DFT results

Crystal, Case, Theory, Remark, Interaction energy at a separation of 1.8 Å [eV], Interaction energy at a separation of 2 Å [eV], Interaction energy at a separation of 2.2 Å [eV]
isolated neutral Br–Os diatomic system, "lowest electronic state found, relative to the separate atoms", scalar-relativistic CCSD(T), "not checked against measurements; lacks spin-orbit coupling, which matters here", 2.100, -1.509, -2.594